Crystal & Symmetry & System & Theory & Remark & Result \\
\hline
MnFePt$_{3}$Ni$_{3}$ intermetallic & Pmm2 & - & PET-OMat-S (machine-learned potential) & without LO-TO splitting & top optical phonon 249 cm-1 \\
thorium cobalt germanide (ThCo$_{2}$Ge$_{2}$) & P4/nmm & spins antiparallel between neighbouring (100) planes & DFT (r2SCAN) & doubtful & largest spin moment on one atom 1.166 μB \\
indium gallium antimonide (InGaSb$_{2}$) & P3m1 & (0001) plane strained biaxially by +2% & PBE+D3 & - & energy relative to the unstrained cell 7.440 meV/atom; mean in-plane stress, positive in tension 1.759 GPa \\
Bi$_{2}$As$_{4}$Se$_{6}$Te$_{3}$ & - & two-dimensional (2D) nanosheet & MACE-MPA-0 (machine-learned potential) & - & energy of formation -0.14 eV/atom \\